Relaxed structures from a DFT study of an ordered monolayer of the phosphonic acid C12H24F3O3P (R-PO(OH)2 → RPO3H* + ½ H2, R = 12,12,12-trifluorododecyl) on bare Cu(100)

They can include metastable forms, forms that only their symmetry keeps from distorting, and reference structures, such as a clean host or a free molecule. Many lattices were held, and may come from another functional. Learned potentials proposed many of the starting structures, and made any amorphous part.

A slab (12 C, 16 Cu, 3 F, 23 H, 3 O and 1 P atoms), relaxed in rev-vdW-DF2 with the first 8 atoms held:
58
Lattice="5.035 0 0 0 5.035 0 0 0 42" pbc="T T F"
Cu 1.259 1.259 1
Cu 3.776 1.259 1
Cu 1.259 3.776 1
Cu 3.776 3.776 1
Cu 0 0 2.78
Cu 2.518 0 2.78
Cu 0 2.518 2.78
Cu 2.518 2.518 2.78
Cu 3.788 1.264 4.618
Cu 1.25 3.783 4.649
Cu 3.79 3.77 4.632
Cu 1.244 1.249 4.663
Cu 2.577 2.475 6.36
Cu 4.991 0.059 6.45
Cu 0.093 2.552 6.54
Cu 2.431 5.001 6.457
O 3.617 4.94 8.108
O 0.136 2.964 8.672
H 1.745 3.029 9.024
P 3.934 3.777 9.073
O 2.714 2.76 9.167
H 2.349 0.658 10.436
H 4.899 0.291 10.562
C 4.149 4.526 10.702
C 2.835 0.075 11.239
H 4.578 3.781 11.395
H 2.149 4.285 11.506
H 1.228 2.117 12.133
H 3.732 1.806 12.164
C 3.041 0.99 12.446
C 1.734 1.588 12.965
H 3.544 0.434 13.263
H 1.049 0.772 13.267
H 2.59 3.38 13.826
H 0.074 3.634 13.869
C 1.928 2.549 14.138
C 0.62 3.12 14.685
H 2.467 2.028 14.955
H 4.999 2.288 15.007
H 1.453 4.937 15.516
H 3.972 0.099 15.651
C 0.826 4.088 15.85
C 4.557 4.624 16.442
H 1.404 3.583 16.648
H 3.93 3.775 16.777
H 0.362 1.405 17.272
H 2.907 1.626 17.483
C 4.785 0.547 17.611
C 3.488 1.062 18.237
H 0.349 0.039 18.389
H 2.859 0.21 18.546
H 4.361 2.84 19.155
F 1.716 3.158 19.274
C 3.773 1.955 19.446
C 2.541 2.456 20.138
H 4.363 1.412 20.202
F 1.776 1.447 20.659
F 2.828 3.308 21.163

A slab (12 C, 16 Cu, 3 F, 23 H, 3 O and 1 P atoms), relaxed in rev-vdW-DF2 with the first 8 atoms held:
58
Lattice="2.5175 5.035 0 -5.035 0 0 0 0 42" pbc="T T F"
Cu -3.776 1.259 1
Cu -1.259 1.259 1
Cu -1.259 3.776 1
Cu 1.259 3.776 1
Cu -2.518 0 2.78
Cu 0 0 2.78
Cu -2.518 2.518 2.78
Cu 0 2.518 2.78
Cu -1.247 1.255 4.621
Cu -1.275 3.783 4.634
Cu -3.795 1.263 4.661
Cu 1.285 3.755 4.67
Cu 0.057 5.019 6.347
Cu -2.606 2.485 6.47
Cu -0.046 2.558 6.454
Cu -2.439 5.03 6.553
O -1.438 2.383 8.117
O 0.19 0.464 8.674
H -3.203 0.461 9.094
P -1.044 1.265 9.106
O -2.24 0.227 9.31
H -2.576 3.267 10.429
H -0.037 2.897 10.475
C -0.772 2.098 10.685
C -2.074 2.697 11.233
H -0.315 1.394 11.401
H -2.759 1.876 11.519
H -1.239 4.484 12.118
H 1.242 4.571 12.226
C -1.859 3.622 12.432
C 1.857 4.117 13.026
H -1.275 3.1 13.215
H 1.272 3.247 13.388
H 0.107 0.95 13.807
H -2.41 1.044 13.956
C -0.483 0.083 14.167
C -1.802 0.581 14.757
H -2.39 4.658 14.969
H 0.124 4.751 15.118
H -1.018 2.441 15.541
H -3.535 2.562 15.698
C -1.616 1.579 15.9
C -2.931 2.084 16.492
H -1.011 1.11 16.7
H -3.525 1.22 16.848
H -2.173 3.95 17.294
C -2.729 3.061 17.649
H 0.376 4.05 17.565
C 0.995 3.504 18.299
H -2.09 2.59 18.417
H 0.418 2.613 18.6
H -0.725 0.262 19.259
F -3.351 0.512 19.413
C 1.248 4.378 19.528
C -0.003 4.808 20.236
H 1.865 3.843 20.267
F -0.752 3.748 20.677
F -2.259 0.557 21.318

A slab (12 C, 16 Cu, 3 F, 23 H, 3 O and 1 P atoms), relaxed in rev-vdW-DF2 with the first 8 atoms held:
58
Lattice="2.5175 5.035 0 -5.035 0 0 0 0 42" pbc="T T F"
Cu -3.776 1.259 1
Cu -1.259 1.259 1
Cu -1.259 3.776 1
Cu 1.259 3.776 1
Cu -2.518 0 2.78
Cu 0 0 2.78
Cu -2.518 2.518 2.78
Cu 0 2.518 2.78
Cu -1.25 1.258 4.634
Cu 1.282 3.772 4.648
Cu -3.785 1.258 4.653
Cu -1.281 3.779 4.657
Cu 0.031 2.56 6.405
Cu -0.029 5.022 6.38
Cu -2.485 2.489 6.488
Cu 2.5 5.028 6.527
O -0.509 0.103 8.494
O -2.356 1.951 8.474
O 0.059 2.584 8.828
H 1.028 2.303 8.858
P -1.038 1.415 9.058
H -3.122 0.159 10.541
C -1.283 1.291 10.842
C -2.272 0.189 11.25
H -1.657 2.282 11.156
H 0.735 4.237 11.16
H -0.302 1.147 11.33
H -2.052 4.224 12.434
C -2.795 0.407 12.671
H -3.315 1.386 12.714
H -0.694 3.378 13.185
C -1.226 4.35 13.162
H -1.942 0.495 13.373
H 1.45 3.418 14.313
H 0.172 0.58 14.513
C -1.813 4.642 14.542
C -2.766 3.559 15.047
H -2.233 2.588 15.091
H -0.99 4.775 15.272
H -0.102 2.644 16.226
C 1.673 3.875 16.418
H 1.135 4.843 16.37
C 0.728 2.794 16.944
H -3.77 1.826 16.99
H -2.541 4.026 17.147
H -1.639 1.92 18.243
C 0.165 3.125 18.326
H -0.383 4.086 18.284
H -0.216 1.067 18.865
C -0.747 2.034 18.886
H 1.003 3.29 19.028
F -3.114 0.928 20.219
C -1.182 2.342 20.322
H -1.795 3.257 20.371
C -1.982 1.233 20.949
F -1.272 0.06 21.046
H -0.304 2.503 20.969
F -2.408 1.542 22.205

A slab (12 C, 20 Cu, 3 F, 23 H, 3 O and 1 P atoms), relaxed in rev-vdW-DF2 with the first 10 atoms held:
62
Lattice="-5.035 2.5175 0 -2.5175 -5.035 0 0 0 42" pbc="T T F"
Cu -3.776 -3.776 1
Cu -6.294 -1.259 1
Cu -3.776 -1.259 1
Cu -1.259 -1.259 1
Cu -3.776 1.259 1
Cu -5.035 -2.518 2.78
Cu -2.518 -2.518 2.78
Cu -5.035 0 2.78
Cu -2.518 0 2.78
Cu 0 0 2.78
Cu -3.768 -3.76 4.604
Cu -6.294 -1.254 4.615
Cu -3.776 -1.276 4.61
Cu -1.249 -1.284 4.639
Cu -3.794 1.275 4.634
Cu -2.518 0.001 6.339
Cu -5.031 -2.555 6.402
Cu -0.053 -0.018 6.429
Cu -2.501 -2.486 6.457
Cu -4.987 0.024 6.457
O -4.993 -1.273 8.136
O -2.534 -3.819 8.184
H -3.557 1.306 8.751
P -6.266 -1.561 8.963
O -6.224 -3.083 9.484
H -1.277 -1.181 9.591
H -2.812 -1.744 10.272
C -1.719 -1.726 10.445
C -6.22 -0.645 10.508
H -5.16 -0.642 10.819
H -4.097 -4.018 10.986
H -6.773 -1.233 11.26
C -1.378 -1.003 11.749
H -3.025 0.406 11.782
C -1.92 0.419 11.854
H -5.31 1.536 11.854
H -4.207 -1.903 12.449
H -1.751 -1.599 12.606
C -4.02 -3.936 13.158
H -2.913 -3.922 13.229
H -5.654 -2.521 13.257
C -4.547 -2.51 13.31
H -4.336 0.205 13.933
H -1.845 0.488 14.016
C -4.104 -1.842 14.61
H -2.997 -1.821 14.652
H -5.751 -0.446 14.774
C -4.644 -0.423 14.792
H -6.992 -2.743 15.515
H -4.419 -2.466 15.469
C -4.173 0.222 16.095
H -3.068 0.287 16.098
H -0.834 -0.973 16.318
C -4.767 1.611 16.334
H -4.438 -0.436 16.944
F -2.177 -3.085 17.044
C -6.827 -2.847 17.676
H -5.735 -2.704 17.695
C -2.417 -4.039 18.008
F -3.784 -4.117 18.129
H -4.564 1.503 18.502
F -1.948 -3.523 19.183

A slab (12 C, 20 Cu, 3 F, 23 H, 3 O and 1 P atoms), relaxed in rev-vdW-DF2 with the first 10 atoms held:
62
Lattice="-5.035 2.5175 0 -2.5175 -5.035 0 0 0 42" pbc="T T F"
Cu -3.776 -3.776 1
Cu -6.294 -1.259 1
Cu -3.776 -1.259 1
Cu -1.259 -1.259 1
Cu -3.776 1.259 1
Cu -5.035 -2.518 2.78
Cu -2.518 -2.518 2.78
Cu -5.035 0 2.78
Cu -2.518 0 2.78
Cu 0 0 2.78
Cu -3.761 -3.777 4.611
Cu -6.308 -1.251 4.606
Cu -1.264 -1.26 4.619
Cu -3.752 -1.25 4.64
Cu -3.794 1.241 4.636
Cu -5.038 -2.524 6.342
Cu -7.515 -2.513 6.404
Cu -5.018 -0.058 6.434
Cu -2.552 -2.502 6.456
Cu -2.543 0.045 6.46
O -1.25 0.039 8.144
O -6.254 -0.02 8.187
H -3.826 1.47 8.754
P -0.96 -1.235 8.967
O -4.472 1.325 9.489
H -3.858 -1.283 9.608
H -3.289 -2.823 10.271
C -3.308 -1.733 10.454
C -1.872 -1.195 10.515
H -1.875 -0.136 10.83
H -6.05 -1.607 11.012
H -1.281 -1.751 11.262
H -5.43 -3.058 11.791
C -4.026 -1.405 11.766
C -5.446 -1.953 11.873
H -4.051 -0.303 11.881
H -3.121 -4.262 12.479
H -3.424 -1.784 12.616
C -6.122 -1.55 13.185
C -2.511 -4.602 13.338
H -6.141 -0.444 13.264
H -5.013 1.843 13.28
H -5.506 -1.897 14.037
H -2.709 0.63 13.966
C -3.179 -4.167 14.64
H -3.204 -3.06 14.684
H -2.053 -0.783 14.806
C -2.079 0.324 14.824
H -2.553 -4.481 15.497
H -4.791 0.473 15.539
H -5.311 -3.136 16.128
C -2.726 0.794 16.127
H -4.042 -0.905 16.37
C -4.113 0.197 16.367
H -2.067 0.532 16.977
F -1.935 -2.275 17.054
C -4.703 0.675 17.697
H -4.857 1.765 17.694
C -6.024 0.042 18.033
F -5.929 -1.319 18.194
H -4.021 0.445 18.532
F -1.523 -1.981 19.19

A slab (12 C, 20 Cu, 3 F, 23 H, 3 O and 1 P atoms), relaxed in rev-vdW-DF2 with the first 10 atoms held:
62
Lattice="-5.035 2.5175 0 -2.5175 -5.035 0 0 0 42" pbc="T T F"
Cu -3.776 -3.776 1
Cu -6.294 -1.259 1
Cu -3.776 -1.259 1
Cu -1.259 -1.259 1
Cu -3.776 1.259 1
Cu -5.035 -2.518 2.78
Cu -2.518 -2.518 2.78
Cu -5.035 0 2.78
Cu -2.518 0 2.78
Cu 0 0 2.78
Cu -3.776 -3.778 4.621
Cu -1.278 -1.252 4.624
Cu -6.289 -1.24 4.59
Cu -3.781 1.223 4.626
Cu -3.756 -1.243 4.655
Cu -7.519 -2.522 6.336
Cu -5.048 -2.507 6.343
Cu -2.579 -2.545 6.438
Cu -5.032 -0.007 6.442
Cu -2.506 0.061 6.539
O -1.309 -2.495 8.097
O -2.344 -0.156 8.602
P -1.448 -1.299 9.068
H -4.267 1.189 9.105
O -5.001 1.802 9.342
H -3.67 -3.091 9.791
H -4.152 -1.528 10.474
C -3.492 -2.402 10.637
C -2.027 -1.945 10.646
H -6.402 -0.28 10.887
H -3.067 0.88 11.211
H -1.856 -1.172 11.416
C -3.849 -3.098 11.952
H -5.961 -2.61 11.972
H -3.21 -3.996 12.06
C -5.317 -3.506 12.066
H -4.859 -0.243 12.665
H -3.587 -2.436 12.801
C -3.109 0.809 13.379
H -2.468 -0.092 13.465
C -4.572 0.394 13.524
H -5.216 1.295 13.463
H -6.635 -1.383 14.149
H -5.342 -3.577 14.23
C -4.854 -0.35 14.827
H -4.214 -1.252 14.877
H -1.922 -2.373 14.983
C -6.316 -0.758 15.006
H -0.843 0.012 15.719
H -4.543 0.279 15.683
H -5.948 -2.441 16.317
C -6.557 -1.516 16.311
C -2.991 -4.388 16.544
H -3.595 -3.465 16.534
F -2.729 -1.112 17.234
H -6.191 -0.909 17.161
C -0.669 -0.074 17.88
H -5.172 1.478 17.892
C -2.107 -0.36 18.206
F -2.855 0.787 18.331
H -2.786 -4.508 18.713
F -2.249 -1.05 19.377
